First-principles data

| Crystal | Space group | Method | Remark | Energy of mixing ΔE_mix (reference states: PbAs2O6 and PbSb2O6, both in space group P-31m) [meV/atom] |
|---|---|---|---|---|
| PbSbAsO6 | P-31c, no. 163 | r2SCAN | doubtful: it includes the strain energy of another functional's geometry | 13.58 |